## (100)-oriented Ge4Si surface (space group C2/m, no. 12), 17.1 Å thick hydrogen-passivated film
DFT-LDA results
nucleus-to-nucleus film thickness excluding hydrogen atoms: 15.86 Å
shortest distance between non-H atoms: 2.370 Å

## Ge2SiH, sheet, Cl substituted for the outermost H atoms
GGA-PBEsol results
calculated bandgap: 0.67 eV

## LiIn2Ag (space group P4/mmm)
r2SCAN meta-GGA results
density: 7.164 g/cc
average nearest-neighbor distance: 3.033 Å
mean nearest-neighbour (NN) distance of silver for a coordination number of 12: 3.045 Å
mean nearest-neighbour (NN) distance of indium for a coordination number of 12: 3.045 Å

## CdMgZn4Se6 (space group P3m1)
SevenNet-0 (machine-learned potential) results
G_Hill: 17.73 GPa
polycrystalline Young's modulus (Hill): 47.70 GPa
C11: 74.87 GPa
C12: 41.39 GPa
C13: 34.24 GPa
C33: 92.89 GPa

## Pb3C2Sn (space group C2221)
PET-OMat-S (machine-learned potential) results
V/N: 25.3 Å³/atom

## K2PtC2 (space group P-3m1), (11-20) surface, 12.7 Å film
DFT-LDA results
remark: doubtful: it includes the strain energy of another functional's geometry
surface energy per unit area: 0.53 J/m²

## W4SSe7 (space group Cm), sheet, 2 layers
r²SCAN+D3(BJ) results
directionally averaged hole effective mass (harmonic mean): 1.196 m_e

## BaCuRuAs2 (space group I-4m2, no. 119)
MACE-MPA-0 (machine-learned potential) results
lowest zone-center optical phonon frequency (negative if imaginary): 66.74 cm-1

## (110)-oriented rock-salt TiN surface, 4.5 Å thick layer
GGA-PBEsol results
remark: doubtful: the k-mesh, or the interpolation on it, may be too coarse
N(E) within ~0.2 eV of E_F: 0.557 states/eV per atom

## (100)-oriented TaAs2 surface (space group C2/m, no. 12), 4.1 Å thick layer
GGA-PBEsol results
WF: 5.06 eV

## ZrTa3C4 (space group Pm-3m, no. 221)
GGA-PBEsol results
lattice constant a: 4.490 Å

## ScIrAs (space group P-62m, no. 189)
r2SCAN meta-GGA results
N(E) within ~0.4 eV of E_F: 0.465 states/eV per atom

## VZr2NbO8 (space group I-4, no. 82)
rev-vdW-DF2 results
remark: doubtful: it includes the strain energy of another functional's geometry
heat of formation: -3.09 eV per atom

## AuCrO2 (space group R-3m, no. 166)
GGA-PBE results
lattice constant a: 3.039 Å
length of lattice vector c: 18.48 Å

## MoSeTe, sheet
GGA-PBE results
remark: doubtful
ionization energy: 5.49 eV

## SrEuSiGe3 (space group Imm2, no. 44)
GGA-PBEsol results
net magnetization: 1.13 μB per atom

## (11-20)-oriented Ag surface (space group R-3m, no. 166), 5.7 Å thick layer
SCC-DFTB (tight binding) results
surface energy per unit area: 1.18 J/m²
measured: Ag (Fm-3m): mean surface energy 1.12 J/m² (at the melting point)

## IrNiSi2 (space group Pmc21)
GGA-PBE results
lattice constant a: 3.307 Å
unit-cell edge length b: 5.974 Å
length of lattice vector c: 5.427 Å
density: 9.512 g/cc
average nearest-neighbor distance: 2.346 Å
shortest interatomic distance: 2.321 Å

## GeSi5N8 (space group I-4, no. 82), Al(Si) defect (site 2 of 2), 1 out of 20
r2SCAN meta-GGA results
lattice constant a: 6.500 Å
length of lattice vector c: 6.559 Å
⟨d⟩ from the doped site to its 4 NNs: 1.873 Å
volume change per atom: 0.738 %

## Na2CoFeF6 (space group C2/m), (110) surface, 8.9 Å film
r2SCAN meta-GGA results
net magnetization: 0.70 μB per atom

## (100)-oriented Ga3PAs2 surface (space group I-4m2, no. 119), 5.9 Å thick layer
r²SCAN+D3(BJ) results
ionization energy: 5.33 eV

## Au2As3 (space group C2/m)
SCAN results
remark: doubtful: it includes the strain energy of another functional's geometry
heat of formation: -0.09 eV per atom

## 4H-ZnS, P(S) defect (site 2 of 2), 1 out of 16
PW91 results
remark: doubtful: the moment doesn't fit the electron count, so bands are partly filled on this k-mesh
total spin moment per cell: 0.556 μ_B
largest local spin magnetic moment μ_spin: 0.104 μ_B

## rutile HfO2 (space group P42/mnm, no. 136)
GGA-PBEsol results
calculated minimum direct energy gap: 3.886 eV
measured: HfO2 (phase not stated): smallest direct gap 5.9 eV